First-principles data

Task: estimate the r2SCAN meta-GGA result for a Ga atom (bonded to 4 O; 3.28 Å from the defect) at interstitial H (charge +1; as a hydroxyl; nearest metals Zn at 2.5 Å, In at 2.8 Å, In at 2.8 Å, Ga at 3.0 Å and In at 3.1 Å) in a-InGaZnO4 (cooling rate 270 K/ps) (remark: such values missed their lab check; a learned potential made the glass).
Answer: C_Q (e²qQ/h) of ⁷¹Ga 18.9 MHz and EFG tensor asymmetry 0.86

Q: What does LAK on r2SCAN geometries give for a Ga atom (bonded to 4 O at 1.83 to 1.85 Å) in amorphous In-Ga oxide (In:Ga = 1:1) (defect-free, quenched sample 4) (remark: such values missed their lab check; a learned potential made the glass)?
A: The C_Q (e²qQ/h) of ⁷¹Ga is 12.7 MHz.